Calculated properties

## SnGe [R3m], +1.5% biaxial strain in the (0001) plane
PBEsol results
strain normal to the (0001) plane: -0.961 %

## rhombohedral In2Ga2AsBi3 [R3m]
PBE+D3(BJ) results
elastic constant C44: 17.58 GPa
Poisson's ratio (Hill average): 0.333
longitudinal speed of sound in a polycrystal: 3.037 km/s
transverse speed of sound in a polycrystal: 1.519 km/s
elastic Debye temperature: 158.0 K

## LaLuO3 [P3m1], -0.8% biaxial strain in the (0001) plane
LDA results
energy relative to the unstrained cell: 1.695 meV/atom
mean in-plane stress, positive in tension: -2.344 GPa

## 2H-CuScO2, +1.6% biaxial strain in the (0001) plane, other dimensions held
PBE results
mean distance to the nearest neighbour: 1.930 Å
shortest distance from Sc to its first shell of neighbours: 2.158 Å
longest distance from Sc to its first shell of neighbours: 2.158 Å

## tetragonal Ga2Ti2CeSb [P4mm], at 1 GPa
PBE results
volume: 21 Å³ per atom

## trigonal Ge2SbAsTe5 [P3m1], -0.5% biaxial strain in the (0001) plane
rev-vdW-DF2 results
lattice constant a: 4.191 Å
lattice constant c: 16.98 Å
density: 6.300 g/cm³
mean distance to the nearest neighbour: 2.951 Å
shortest distance from Ge to its first shell of neighbours: 2.956 Å
longest distance from Ge to its first shell of neighbours: 3.004 Å

## trigonal GeSi5 [P3m1], -2% biaxial strain in the (0001) plane
rSCAN results
calculated band gap: 0.5 eV

## TaNb4N5 [Cm], -1% uniaxial strain along [001]
PBEsol results
volume: 11 Å³ per atom